Relaxed structures from a DFT study of C on Sb's site at the Ga core of the 90° Shockley partial in GaSb (F-43m)

They can include metastable forms and reference structures, such as a clean host or a free molecule. Learned potentials proposed many of the starting structures, and made any amorphous part.

The defect in the dipole's cell (CGa288Sb287, charge -1), relaxed in r2SCAN:
576
Lattice="21.2393 -21.3152 0.0118 23.7565 21.3152 -0.032 0 0 17.3492" pbc="T T T"
Sb 16.988 -14.637 0.008
Ga 19.503 -13.754 0.008
Sb 11.885 -11.088 0.021
Sb 19.455 -11.091 0.009
Ga 21.967 -10.215 0.004
Sb 21.991 -7.554 0.008
Sb 29.427 -7.573 -0.004
Ga 24.5 -6.668 0.006
Ga 31.917 -6.71 0.016
Ga 9.299 -6.576 0.003
Ga 16.988 -6.646 0.001
Sb 31.965 -4.057 0.016
Sb 17.103 -3.984 -0.005
Sb 24.612 -4.004 0.006
Ga 4.156 -3.087 0.01
Ga 19.654 -3.111 0.002
Ga 27.12 -3.1 -0.004
Sb 19.998 -0.462 0
Ga 1.243 0.45 0.025
Ga 8.584 0.465 0.037
Sb 22.842 3.1 -0.001
Sb 38.361 3.067 0.007
Ga 17.951 4.049 -0.008
Ga 25.367 4.012 -0.002
Ga 40.862 4.017 -0.01
Sb 33.099 6.61 0.024
Sb 18.054 6.683 0.004
Sb 25.494 6.67 -0.001
Ga 35.633 7.531 -0.005
Ga 20.539 7.561 -0.003
Ga 28.017 7.555 0.002
Sb 13.121 10.18 -0.015
Sb 20.569 10.209 0.001
Sb 28.062 10.221 -0.002
Ga 15.603 11.043 0.027
Ga 23.055 11.111 -0.008
Ga 30.58 11.114 0.009
Sb 23.024 13.767 -0.011
Sb 30.558 13.786 -0.008
Ga 18.051 14.573 -0.014
Ga 25.516 14.665 -0.014
Sb 25.416 17.321 -0.023
Ga 20.403 18.184 -0.016
Sb 3.782 -0.437 0.083
Ga 33.076 3.915 0.072
Sb 15.581 13.681 0.068
Ga 34.464 -3.264 0.188
Ga 14.926 0.671 0.334
Sb 34.982 -0.683 0.694
Ga 12.627 0.662 1.306
Sb 37.622 -0.651 1.921
Sb 13.217 -3.841 1.987
Sb 11.859 3.149 2.03
Sb 28.206 -14.643 2.143
Sb 30.629 -11.103 2.146
Ga 13.172 -6.531 2.087
Ga 15.849 -3.04 2.139
Sb 31.1 -0.498 2.123
Ga 26.269 0.46 2.095
Ga 42.521 0.473 2.135
Ga 7.059 4.035 2.056
Ga 14.268 4.141 2.132
Ga 9.426 7.585 2.092
Sb 21.657 17.292 2.149
Ga 24.127 18.201 2.144
Sb 18.433 -18.188 2.165
Ga 20.94 -17.299 2.156
Sb 20.779 -14.647 2.168
Ga 15.673 -13.794 2.18
Ga 23.276 -13.77 2.162
Sb 15.66 -11.105 2.171
Sb 23.219 -11.114 2.165
Ga 33.126 -10.289 2.162
Ga 18.188 -10.211 2.182
Ga 25.719 -10.249 2.152
Ga 10.621 -10.141 2.188
Sb 33.114 -7.663 2.167
Sb 25.729 -7.586 2.163
Sb 18.217 -7.537 2.188
Sb 10.629 -7.439 2.169
Ga 20.748 -6.665 2.18
Ga 28.213 -6.682 2.163
Sb 5.46 -3.955 2.191
Sb 20.865 -3.999 2.186
Sb 28.302 -4.023 2.164
Ga 38.004 -3.267 2.169
Ga 30.796 -3.159 2.187
Ga 23.394 -3.105 2.173
Ga 7.968 -2.998 2.216
Sb 23.719 -0.451 2.155
Sb 16.397 -0.425 2.239
Ga 18.889 0.445 2.201
Ga 5.09 0.458 2.239
Sb 4.617 3.1 2.158
Sb 19.119 3.102 2.166
Sb 26.624 3.108 2.155
Ga 36.95 3.866 2.172
Ga 21.62 3.997 2.166
Ga 29.198 3.971 2.162
Sb 29.292 6.648 2.163
Sb 36.893 6.576 2.157
Sb 21.753 6.654 2.167
Sb 14.343 6.752 2.168
Ga 31.839 7.515 2.205
Ga 16.836 7.556 2.175
Ga 24.252 7.563 2.167
Sb 16.851 10.19 2.189
Sb 24.3 10.223 2.165
Sb 31.867 10.212 2.176
Ga 19.326 11.086 2.171
Ga 26.805 11.123 2.164
Sb 19.29 13.733 2.17
Sb 26.787 13.786 2.16
Ga 21.764 14.639 2.16
Ga 29.296 14.696 2.165
Sb 23.781 20.859 2.151
Ga 35.587 -6.816 2.278
Sb 34.295 3.012 2.295
Sb 35.561 -4.184 2.377
Sb 7.68 -0.339 2.382
Ga 33.547 0.446 2.611
Sb 12.649 -0.374 3.851
Ga 12.075 -2.967 4.22
Sb 41.234 -0.459 4.243
Ga 29.866 0.448 4.243
Ga 38.661 0.455 4.202
Ga 10.664 4.101 4.233
Sb 22.157 -18.203 4.349
Sb 16.993 -14.651 4.341
Sb 24.5 -14.663 4.342
Ga 19.511 -13.771 4.342
Ga 26.983 -13.793 4.338
Sb 19.465 -11.108 4.341
Sb 26.922 -11.146 4.337
Ga 29.397 -10.263 4.325
Ga 14.398 -10.151 4.326
Ga 21.978 -10.23 4.341
Sb 21.999 -7.569 4.34
Sb 29.383 -7.628 4.333
Sb 14.409 -7.456 4.297
Ga 31.881 -6.853 4.336
Ga 24.509 -6.692 4.338
Sb 31.88 -4.235 4.332
Sb 24.614 -4.026 4.333
Ga 4.119 -3.109 4.349
Ga 19.616 -3.086 4.349
Ga 27.112 -3.112 4.329
Sb 3.762 -0.453 4.343
Sb 27.377 -0.455 4.305
Ga 1.256 0.458 4.323
Sb 15.414 3.098 4.281
Sb 22.842 3.104 4.337
Sb 38.352 3.103 4.319
Sb 8.197 3.233 4.329
Ga 17.9 3.979 4.336
Ga 25.373 4.007 4.326
Ga 40.892 4.005 4.306
Sb 18.024 6.634 4.343
Sb 10.654 6.731 4.253
Sb 25.506 6.672 4.329
Ga 20.513 7.528 4.335
Ga 35.632 7.521 4.334
Ga 13.124 7.594 4.337
Ga 28.032 7.566 4.327
Sb 13.117 10.218 4.343
Sb 20.555 10.182 4.334
Sb 28.085 10.24 4.327
Ga 23.04 11.093 4.335
Ga 30.608 11.155 4.336
Sb 23.01 13.75 4.33
Sb 30.619 13.843 4.327
Ga 18.053 14.597 4.348
Ga 25.5 14.647 4.326
Sb 25.389 17.303 4.317
Ga 20.414 18.204 4.314
Ga 24.636 -17.309 4.352
Sb 11.881 -11.089 4.352
Ga 16.959 -6.604 4.352
Ga 9.386 -6.481 4.354
Sb 39.22 -4.069 4.362
Sb 17.041 -3.931 4.361
Sb 9.408 -3.773 4.354
Sb 19.974 -0.438 4.425
Ga 15.132 0.427 4.387
Ga 22.525 0.451 4.362
Sb 30.43 3.066 4.358
Sb 33.093 6.601 4.405
Ga 15.616 11.029 4.368
Sb 15.603 13.657 4.408
Ga 34.289 -3.289 4.543
Ga 33.057 3.903 4.466
Ga 8.784 0.668 4.667
Sb 33.798 -0.694 5.067
Ga 11.058 0.647 5.687
Sb 31.147 -0.671 6.263
Sb 37.665 -0.502 6.431
Ga 42.502 0.456 6.42
Sb 11.795 3.134 6.387
Sb 18.407 -18.201 6.523
Ga 20.921 -17.313 6.542
Sb 20.767 -14.658 6.522
Sb 28.203 -14.636 6.534
Ga 23.268 -13.783 6.525
Ga 15.719 -13.74 6.507
Sb 15.682 -11.068 6.49
Sb 23.209 -11.126 6.518
Sb 30.634 -11.117 6.492
Ga 25.71 -10.267 6.526
Ga 33.117 -10.26 6.525
Ga 18.208 -10.199 6.505
Ga 10.622 -10.149 6.524
Sb 25.71 -7.605 6.517
Sb 33.109 -7.632 6.532
Sb 18.234 -7.535 6.501
Sb 10.629 -7.45 6.526
Ga 20.761 -6.663 6.505
Ga 28.193 -6.717 6.504
Ga 13.17 -6.545 6.49
Sb 28.252 -4.072 6.505
Sb 5.432 -3.991 6.511
Sb 20.877 -4.004 6.501
Sb 13.212 -3.856 6.478
Ga 30.741 -3.274 6.481
Ga 37.962 -3.168 6.509
Ga 23.406 -3.111 6.5
Ga 7.927 -3.029 6.509
Sb 23.742 -0.459 6.517
Ga 26.249 0.477 6.495
Sb 4.62 3.111 6.523
Sb 19.085 3.092 6.522
Sb 26.606 3.122 6.503
Ga 14.277 3.997 6.469
Ga 21.603 3.983 6.506
Ga 29.16 4.009 6.496
Ga 37.054 3.994 6.52
Sb 14.318 6.648 6.488
Sb 21.744 6.645 6.505
Sb 29.277 6.674 6.505
Sb 36.96 6.664 6.498
Ga 16.803 7.519 6.513
Ga 24.248 7.546 6.499
Ga 9.439 7.557 6.454
Ga 31.816 7.553 6.541
Sb 16.837 10.162 6.534
Sb 24.295 10.207 6.5
Sb 31.859 10.236 6.515
Ga 19.319 11.055 6.505
Ga 26.801 11.102 6.497
Sb 19.298 13.703 6.501
Sb 26.775 13.764 6.492
Ga 21.762 14.644 6.497
Ga 29.28 14.666 6.491
Sb 21.66 17.304 6.488
Ga 24.134 18.212 6.489
Sb 23.808 20.874 6.463
Ga 35.595 -6.806 6.582
Sb 35.567 -4.174 6.649
Ga 15.804 -3 6.555
Sb 7.337 -0.418 6.597
Ga 18.649 0.449 6.585
Ga 4.856 0.452 6.553
Sb 34.529 3.068 6.633
Ga 7.072 4.045 6.6
Sb 16.043 -0.34 6.743
Ga 35.238 0.492 6.944
Sb 11.049 -0.412 8.195
Ga 11.712 -2.991 8.55
Ga 30.131 0.453 8.545
Sb 14.446 -7.509 8.638
Sb 27.545 -0.456 8.596
Sb 41.385 -0.467 8.623
Ga 38.903 0.437 8.552
Sb 30.47 3.096 8.635
Ga 10.667 4.055 8.591
Sb 10.636 6.692 8.628
Sb 22.209 -18.2 8.72
Sb 24.518 -14.665 8.7
Sb 16.988 -14.637 8.682
Ga 19.503 -13.754 8.688
Ga 27.013 -13.814 8.744
Sb 11.885 -11.087 8.693
Sb 19.454 -11.091 8.683
Sb 26.948 -11.147 8.703
Ga 14.412 -10.187 8.666
Ga 21.967 -10.216 8.683
Ga 29.415 -10.22 8.659
Sb 21.99 -7.554 8.682
Sb 29.427 -7.573 8.672
Ga 24.5 -6.668 8.677
Ga 31.917 -6.711 8.694
Ga 9.298 -6.586 8.699
Ga 16.987 -6.643 8.674
Sb 31.965 -4.057 8.692
Sb 39.206 -4.103 8.654
Sb 17.101 -3.982 8.669
Sb 24.612 -4.004 8.676
Sb 9.205 -3.916 8.712
Ga 4.155 -3.088 8.698
Ga 19.652 -3.11 8.675
Ga 27.119 -3.099 8.669
Sb 19.988 -0.46 8.681
Ga 22.506 0.45 8.661
Ga 1.238 0.45 8.711
Ga 8.58 0.453 8.747
Sb 22.839 3.099 8.673
Sb 38.361 3.067 8.677
Sb 15.447 3.241 8.709
Ga 33.076 3.916 8.742
Ga 25.364 4.011 8.672
Ga 40.862 4.017 8.661
Ga 17.937 4.051 8.693
Sb 33.1 6.611 8.697
Sb 18.049 6.683 8.686
Sb 25.493 6.669 8.674
Ga 13.113 7.541 8.653
Ga 35.633 7.531 8.666
Ga 20.535 7.56 8.676
Ga 28.017 7.554 8.677
Sb 13.119 10.171 8.662
Sb 20.566 10.207 8.68
Sb 28.061 10.218 8.673
Ga 15.6 11.037 8.702
Ga 23.053 11.109 8.669
Ga 30.579 11.111 8.687
Sb 15.58 13.676 8.744
Sb 23.022 13.765 8.666
Sb 30.556 13.782 8.671
Ga 18.05 14.57 8.661
Ga 25.514 14.663 8.664
Sb 25.415 17.319 8.658
Ga 20.402 18.182 8.657
Ga 24.717 -17.315 8.756
Sb 3.773 -0.438 8.772
Sb 8.248 3.117 8.825
Ga 34.464 -3.264 8.863
Ga 14.897 0.677 9.024
Sb 34.983 -0.683 9.367
Ga 12.601 0.693 10.014
Sb 37.622 -0.654 10.593
Sb 13.225 -3.846 10.68
Sb 18.404 -18.193 10.849
Sb 15.658 -11.105 10.844
Sb 23.213 -11.111 10.847
Sb 30.624 -11.105 10.822
Ga 33.121 -10.299 10.839
Ga 25.706 -10.222 10.847
Sb 33.113 -7.671 10.843
Sb 25.722 -7.566 10.844
Ga 28.211 -6.677 10.837
Ga 13.176 -6.535 10.769
Sb 28.302 -4.019 10.838
Ga 38.003 -3.27 10.842
Ga 23.393 -3.102 10.843
Ga 15.852 -3.04 10.817
Sb 31.101 -0.497 10.796
Sb 23.72 -0.449 10.826
Ga 26.271 0.46 10.768
Ga 42.513 0.469 10.811
Sb 11.745 3.136 10.795
Sb 19.124 3.099 10.849
Sb 26.628 3.108 10.827
Ga 36.943 3.865 10.84
Ga 21.624 3.996 10.844
Ga 29.201 3.971 10.835
Sb 29.294 6.648 10.837
Sb 36.891 6.575 10.829
Sb 14.324 6.732 10.849
Sb 21.756 6.654 10.842
Ga 9.398 7.586 10.789
Ga 24.254 7.565 10.842
Sb 24.304 10.227 10.841
Ga 19.315 11.077 10.849
Ga 26.81 11.13 10.839
Sb 19.284 13.726 10.845
Sb 26.797 13.796 10.835
Ga 21.758 14.632 10.836
Ga 29.307 14.716 10.841
Sb 21.65 17.285 10.824
Ga 24.119 18.194 10.821
Sb 23.772 20.851 10.829
Ga 20.9 -17.298 10.854
Sb 28.243 -14.78 10.899
Sb 20.77 -14.645 10.852
Ga 15.668 -13.794 10.852
Ga 23.269 -13.768 10.862
Ga 10.625 -10.151 10.865
Ga 18.185 -10.21 10.854
Sb 10.636 -7.452 10.852
Sb 18.216 -7.536 10.86
Ga 20.746 -6.663 10.852
Sb 20.865 -3.999 10.857
Sb 5.477 -3.929 10.877
Ga 30.796 -3.156 10.862
Ga 7.98 -2.929 10.942
Sb 16.368 -0.421 10.929
Ga 18.868 0.443 10.882
Ga 5.084 0.47 10.921
Sb 4.76 3.122 10.933
Ga 14.178 4.121 10.856
Ga 16.82 7.543 10.855
Ga 31.84 7.514 10.879
Sb 16.839 10.178 10.867
Sb 31.869 10.21 10.853
Ga 35.584 -6.82 10.952
Sb 34.291 3.013 10.965
Sb 35.56 -4.187 11.052
Sb 7.683 -0.246 11.12
Ga 33.548 0.447 11.284
Ga 7.325 3.845 11.331
Sb 12.589 -0.351 12.546
Ga 12.076 -2.954 12.904
Sb 41.227 -0.467 12.918
Ga 29.868 0.449 12.917
Ga 38.655 0.453 12.876
Sb 10.588 6.637 12.92
Sb 22.136 -18.21 13.023
Ga 24.617 -17.334 13.029
Sb 16.981 -14.651 13.016
Sb 24.516 -14.675 13.017
Ga 19.497 -13.766 13.017
Ga 27.005 -13.785 13.005
Sb 11.884 -11.098 13.028
Sb 19.457 -11.104 13.015
Sb 26.915 -11.139 13.01
Ga 29.389 -10.257 12.996
Ga 14.4 -10.155 13.002
Ga 21.968 -10.223 13.015
Sb 21.994 -7.563 13.014
Sb 29.381 -7.624 13.006
Sb 14.414 -7.461 12.975
Ga 31.88 -6.853 13.009
Ga 24.499 -6.671 13.012
Ga 16.962 -6.607 13.026
Ga 9.39 -6.488 13.03
Sb 31.881 -4.234 13.006
Sb 39.212 -4.081 13.036
Sb 24.611 -4.011 13.007
Sb 17.046 -3.935 13.035
Sb 9.427 -3.779 13.032
Ga 4.11 -3.102 13.025
Ga 19.62 -3.089 13.023
Ga 27.112 -3.11 13.003
Sb 3.753 -0.453 13.018
Sb 27.379 -0.454 12.978
Ga 22.527 0.449 13.034
Ga 1.25 0.454 12.997
Sb 15.406 3.098 12.962
Sb 22.855 3.102 13.008
Sb 30.431 3.066 13.032
Sb 38.33 3.099 12.994
C 8.282 3.263 13.029
Ga 10.19 3.979 12.957
Ga 17.895 3.976 13.012
Ga 25.383 4.007 12.999
Ga 40.86 4.004 12.98
Sb 18.024 6.631 13.018
Sb 25.51 6.673 13.003
Ga 13.065 7.527 13.01
Ga 20.513 7.526 13.009
Ga 35.633 7.515 13.009
Ga 28.035 7.569 13.001
Sb 13.085 10.167 13.017
Sb 20.555 10.18 13.009
Sb 28.088 10.243 13.002
Ga 15.586 11 13.042
Ga 23.04 11.093 13.009
Ga 30.611 11.158 13.011
Sb 23.01 13.748 13.005
Sb 30.623 13.848 13.002
Ga 18.04 14.582 13.022
Ga 25.5 14.647 13
Sb 25.385 17.299 12.992
Ga 20.405 18.194 12.988
Sb 19.976 -0.442 13.095
Ga 15.086 0.43 13.076
Ga 33.057 3.902 13.141
Sb 33.093 6.6 13.08
Sb 15.589 13.635 13.082
Ga 34.289 -3.288 13.217
Ga 8.679 1.243 13.29
Sb 33.8 -0.693 13.74
Ga 10.953 0.775 14.297
Ga 7.32 3.887 14.709
Sb 31.148 -0.669 14.937
Sb 11.738 3.226 15.005
Sb 28.237 -14.754 15.126
Ga 7.939 -2.935 15.133
Sb 37.665 -0.503 15.108
Ga 42.496 0.453 15.093
Sb 4.752 3.124 15.103
Ga 14.239 4.032 15.113
Ga 9.415 7.569 15.094
Sb 23.802 20.868 15.135
Sb 18.376 -18.206 15.189
Ga 20.879 -17.314 15.191
Sb 20.759 -14.657 15.187
Ga 23.261 -13.781 15.175
Ga 15.715 -13.742 15.184
Sb 15.681 -11.07 15.167
Sb 23.202 -11.123 15.185
Sb 30.629 -11.111 15.16
Ga 33.112 -10.263 15.194
Ga 10.625 -10.156 15.198
Ga 18.206 -10.199 15.182
Ga 25.695 -10.239 15.178
Sb 25.703 -7.586 15.184
Sb 33.108 -7.634 15.204
Sb 10.635 -7.458 15.197
Sb 18.235 -7.536 15.177
Ga 20.76 -6.662 15.182
Ga 28.192 -6.715 15.177
Ga 13.173 -6.545 15.165
Sb 28.253 -4.07 15.18
Sb 5.454 -3.954 15.176
Sb 20.879 -4.004 15.177
Sb 13.217 -3.855 15.152
Ga 30.742 -3.272 15.154
Ga 37.961 -3.17 15.184
Ga 23.406 -3.108 15.179
Ga 15.809 -3.007 15.228
Sb 23.746 -0.457 15.19
Sb 7.376 -0.296 15.168
Ga 4.865 0.463 15.215
Ga 26.253 0.478 15.169
Sb 19.106 3.088 15.182
Sb 26.61 3.122 15.179
Ga 21.619 3.984 15.174
Ga 29.163 4.009 15.172
Ga 37.048 3.993 15.201
Sb 21.751 6.647 15.177
Sb 14.323 6.668 15.16
Sb 29.279 6.674 15.18
Sb 36.957 6.662 15.176
Ga 16.809 7.529 15.184
Ga 24.254 7.551 15.172
Ga 31.818 7.553 15.216
Sb 16.837 10.168 15.207
Sb 24.302 10.214 15.173
Sb 31.861 10.235 15.189
Ga 19.319 11.058 15.177
Ga 26.809 11.113 15.171
Sb 19.296 13.703 15.175
Sb 26.787 13.779 15.166
Ga 21.76 14.644 15.17
Ga 29.294 14.695 15.164
Sb 21.656 17.302 15.162
Ga 24.128 18.208 15.16
Ga 35.592 -6.808 15.254
Sb 35.566 -4.175 15.323
Ga 18.656 0.446 15.253
Sb 34.524 3.067 15.311
Sb 16.051 -0.348 15.407
Ga 35.237 0.492 15.62
Sb 11.046 -0.371 16.807
Ga 11.704 -2.957 17.203
Ga 38.903 0.437 17.229
Ga 30.131 0.452 17.22
Sb 8.252 3.123 17.185
Ga 10.67 4.083 17.245
Sb 22.204 -18.202 17.328
Ga 24.711 -17.318 17.294
Sb 24.517 -14.667 17.34
Ga 27.009 -13.81 17.291
Sb 26.946 -11.145 17.324
Ga 14.412 -10.189 17.342
Ga 29.415 -10.22 17.327
Sb 14.447 -7.511 17.312
Sb 39.207 -4.101 17.33
Sb 9.203 -3.904 17.335
Sb 27.545 -0.457 17.272
Sb 41.386 -0.466 17.3
Ga 22.513 0.45 17.334
Sb 30.47 3.095 17.313
Sb 15.466 3.236 17.325
Sb 10.637 6.713 17.272
Ga 13.117 7.552 17.326
